First-principles data

Q: What does MACE-MPA-0 (machine-learned potential) give for LaRuSbO6 in P312, no. 149?
A: The energy of formation is -2.06 eV/atom.

Task: estimate the PBEsol+D3(BJ) result for the point defect Sr_Ba (8-fold site) in Ba3SiO5 (tribarium silicate) in I4/mcm, no. 140 (1 in 12) (remark: doubtful: it includes the strain energy of another functional's geometry).
Answer: substitution energy -0.23 eV